1. InGaZnO4 (R3m) with Se on 11.1% of the Ga sites (1.4×10²¹ cm⁻³), crystal with Ga and Zn in separate layers, periodic array of neutral dopants, at the undoped r2SCAN lattice, site symmetry m, no spin-orbit coupling: r2SCAN meta-GGA (remark: not checked against measurements; another form is close in energy, and other methods may prefer it) calculated second-lowest minority-spin impurity band in the forbidden gap, mean energy relative to the valence band edge 2.04 eV, calculated minimum of the second-lowest minority-spin dopant-induced band in the gap relative to the valence band maximum 1.98 eV, calculated top of the second-lowest minority-spin impurity band in the gap above the valence band edge 2.07 eV, electron occupancy of the next-to-lowest minority-spin impurity band in the gap 0.0 %, Se weight of the second-lowest minority-spin in-gap impurity band 50 %, proportion of the second-lowest in-gap impurity band localised on the neighbours of Se (minority spin) 31 %
2. zinc-blende SiC (3C, F-43m) with 3.12% Zn substitution on the Si sublattice (1.5×10²¹ dopants/cm³), regularly spaced neutral dopants, constrained to the pristine r2SCAN cell, no SO coupling: LAK on r2SCAN geometries (remark: not checked against measurements; its carriers are neither clearly free nor bound; the valence band edge is ill-defined) calculated second-lowest minority-spin impurity band in the forbidden gap, mean energy relative to the valence band edge 0.54 eV, calculated minimum of the second-lowest minority-spin dopant-induced band in the gap relative to the valence band maximum 0.44 eV, calculated top of the second-lowest minority-spin impurity band in the gap above the valence band edge 0.66 eV, electron occupancy of the next-to-lowest minority-spin impurity band in the gap 4 %, Zn weight of the second-lowest minority-spin in-gap impurity band 17 %, proportion of the second-lowest in-gap impurity band localised on the neighbours of Zn (minority spin) 38 %